Calculated properties

1. In-doped polar orthorhombic ZrO2 (Pca2₁) with In on 12.5% of cation sites and charge-compensating vacancies on 3.12% of O sites, unstressed, disorder represented by a single Zr28In4O62 quasirandom cell: DFT (LDA) (remark: not checked against measurements) a lattice parameter 5.209 Å, unit-cell edge b 5.037 Å, lattice parameter c 5.057 Å
2. zinc blende AlN with Ca on 12.5% of the cation sites and Ge on 12.5% of the cation sites, stress-free, one quasi-random Al36Ca6Ge6N48 cell: r²SCAN+rVV10 (remark: not checked against measurements) a lattice parameter 4.476 Å
3. La/Mo co-substituted Pca2₁ HfO2 (La on 6.25% of cation sites, Mo on 3.12% of cation sites), unstressed, disorder represented by a single Hf29La2MoO64 quasirandom cell: DFT (LDA) (remark: not checked against measurements) a lattice parameter 5.209 Å, unit-cell edge b 5.020 Å, lattice parameter c 5.035 Å
4. SiZr2 [I4/mcm]: DFT-r2SCAN unit-cell parameter a 6.6291 Å, c 5.2977 Å [experiment: a = 6.612, c = 5.294 Å (CuAl2 type (C16), X-ray diffraction)]
5. Tb-doped polar orthorhombic HfO2 (Pca2₁) with Tb on 12.5% of cation sites and charge-compensating vacancies on 3.12% of O sites, unstressed, disorder represented by a single Hf28Tb4O62 quasirandom cell: r²SCAN+rVV10 (remark: not checked against measurements) a lattice parameter 5.251 Å, unit-cell edge b 5.062 Å, lattice parameter c 5.114 Å
6. CaGe2Pt2 [P4/nmm]: DFT-r2SCAN unit-cell parameter a 4.300 Å, c 10.157 Å
7. wurtzite GaN with Zn on 8.33% of the cation sites and Ta on 4.17% of the cation sites, stress-free, one quasi-random Ga42Zn4Ta2N48 cell: DFT-HSE06 (remark: not checked against measurements) a lattice parameter 3.204 Å, lattice parameter c 5.197 Å
8. polar orthorhombic HfO2 (space group Pca2_1) with 6.25% of the cations replaced by La and 3.12% of the anions replaced by F, unstressed, disorder represented by a single Hf30La2O62F2 quasirandom cell: DFT-r2SCAN (remark: not checked against measurements) a lattice parameter 5.290 Å, unit-cell edge b 5.074 Å, lattice parameter c 5.108 Å
9. perovskite compound CaZrO3, (001) film, -3% epitaxial strain, P21/m structure, pseudocubic cell with a ≤ b: r²SCAN+rVV10 (remark: not checked against measurements) unit cell parameter a 3.879 Å, cell parameter along the b axis 3.879 Å, c 4.091 Å, formula unit volume Vfu 61.53 Å^3, avg. ∠M–X–M (X = anion linking MX₆ octahedra) 143.5 degrees, max. cell-angle deviation from 90° 2.0 degrees
10. Sc-doped AlN in the planar-constrained layered hexagonal phase (16.7% cation substitution, dopants sequentially filling neighboring (0001) planes), fully relaxed Al40Sc8N48 supercell: r²SCAN+rVV10 a lattice parameter 3.376 Å, lattice parameter c 4.181 Å
11. Si-alloyed polar Pca2₁ ZrO2 with Si on 3.12% of cation sites, unstressed, disorder represented by a single Zr31SiO64 quasirandom cell: DFT (LDA) (remark: not checked against measurements) a lattice parameter 5.220 Å, unit-cell edge b 5.001 Å, lattice parameter c 5.019 Å
12. wurtzite GaN with 12.5% Mg and 12.5% Si on the cation sublattice, unstressed, disorder represented by a single Ga36Mg6Si6N48 quasirandom cell: DFT-PBEsol (remark: not checked against measurements) a lattice parameter 3.174 Å, lattice parameter c 5.154 Å
13. wurtzite GaN with Sc on 41.7% of the cation sites, (0001) film at -3% biaxial strain, one quasi-random Ga28Sc20N48 cell: r²SCAN+rVV10 (remark: not checked against measurements) a lattice parameter 3.233 Å, lattice parameter c 5.360 Å
14. MgO [Fm-3m]: DFT-r2SCAN unit-cell parameter a 4.193 Å [experiment: a = 4.2 Å (fcc)]
15. polar orthorhombic (Pca21) HfO2 with In on 6.25% of the cation sites and compensating vacancies on 1.56% of the O sites, (111) film at -2% biaxial strain, one quasi-random Hf30In2O63 cell: DFT-PBEsol (remark: not checked against measurements) a lattice parameter 5.192 Å, unit-cell edge b 4.993 Å, lattice parameter c 5.031 Å
16. anatase TiO2 with 2 Ca for Ti and 2 O vacancies in 8 formula units, lowest arrangement found, stress-free, space group P-1, the ideal anatase cell's axes a ≤ b: r²SCAN+rVV10 (remark: not checked against measurements; the anatase cell is probably only metastable; the anatase cell is partly reconstructed) unit cell parameter a 3.615 Å, cell parameter along the b axis 3.978 Å, c 10.607 Å, formula unit volume Vfu 38.07 Å^3, max. cell-angle deviation from 90° 2.1 degrees